{"formula": "H-passivated Si(111) (initially one H per top-layer Si) with HF added at a coverage of 2.6 nm⁻²", "case": "recoil ejection of H from the surface, kick along the outward normal to the H atom, which has 1 H-Si bond to the surface and lies 1.44 Å below the highest atom, 1.15 nm² cell at 0 K, one trajectory after a recoil of 3.88 eV", "xc": "r2SCAN molecular dynamics", "height of the H atom above its initial position at 2.07 fs [Å]": 0.53, "height of the H atom above its initial position at 4.73 fs [Å]": 1.05, "height of the H atom above its initial position at 8.63 fs [Å]": 1.56, "height of the H atom above its initial position at 14.07 fs [Å]": 2.04}